| Crystal | Symmetry | System | Functional | Result |
|---|---|---|---|---|
| TiTaSi4 | Amm2 | - | MS2 | theoretical energy gap 0.00 eV |
| intermetallic MgLa3 | Pm-3m | - | MACE-MPA-0 (machine-learned potential) | heat of formation -0.02 eV/atom |
| YPd3N2I2 | Cc | - | DFT-PBEsol | average DOS within approximately ±0.4 eV of the Fermi level 0.381 states/eV per atom |
| intermetallic TiNb2Mo5 | Cm | -1.6% equibiaxial strain in (001) | DFT (LDA) | average DOS within approximately ±0.2 eV of the Fermi level 0.654 states/eV per atom |
| NaGeI3 | Pm-3m | - | TPSS | orientationally averaged effective hole mass (harmonic average) 0.044 m_0 |
| YInAlSb3 | I4mm | - | DFT-PBE | heat of formation -0.29 eV/atom |
| wurtzite aluminum nitride | P63mc | +1.6% equibiaxial strain in (11-20) | PBE+D3 | strain-induced change in total energy 6.740 meV/atom; mean biaxial stress (tension positive) 6.305 GPa |
| hafnium tantalum carbide HfTa3C4 | Pm-3m | - | PET-OMAD-S (machine-learned potential) | bulk modulus B0 290 GPa |